Computed values

We ran r2SCAN+rVV10 on the (0001) surface of SiAsTe3 (R-3) (ending in 3 Te over Si) and found that its E_cleav is 19.4 meV Å⁻² and its mean in-plane tensile surface stress is 0.1 N/m.
When the (010) surface of TaTe₅ (Cmcm) (terminated by 2 Te, with Te beneath) is calculated with r2SCAN+rVV10, the E_cleav is 19.0 meV Å⁻² and the mean in-plane tensile surface stress is -0.1 N/m.
We ran r2SCAN+rVV10 on the (010) surface of Te₂SO₇ (Pmn2₁) (terminated by a half layer of O, with S, 2 O, a half layer of O and 2 Te beneath) and found that its E_cleav is 48.4 meV Å⁻², its bulk CBM minus lowest unoccupied surface-state energy is 0.21 eV and its mean in-plane tensile surface stress is 0.0 N/m.
When the (100) surface of PtSe₄ (P2₁/c) (Se-terminated, with Se and Pt beneath) is calculated with r2SCAN+rVV10, the E_cleav is 25.3 meV Å⁻² and the mean in-plane tensile surface stress is 0.0 N/m.
We ran r2SCAN+rVV10 on the (001) surface of Sb₂S₆O₂₁ (P1̄) (O-terminated, with O and S beneath) and found that its E_cleav is 22.6 meV Å⁻² and its mean in-plane tensile surface stress is 0.1 N/m.
When the (0001) surface of MnPt3Se8 (R-3m) (ending in 4 Se over MnPt3) is calculated with r2SCAN+rVV10, the E_cleav is 21.3 meV Å⁻² and the mean in-plane tensile surface stress is 0.1 N/m.
We ran r2SCAN+rVV10 on the (100) surface of Sr(H₂PO₂)₂ (C2/c) (terminated by 2 H, with P beneath) and found that its E_cleav is 12.2 meV Å⁻² and its mean in-plane tensile surface stress is 0.0 N/m.
We ran r2SCAN+rVV10 on the (001) surface of CoMnS2 (P-4m2) (ending in S over CoMn) and found that its E_cleav is 23.4 meV Å⁻² and its mean in-plane tensile surface stress is 0.3 N/m.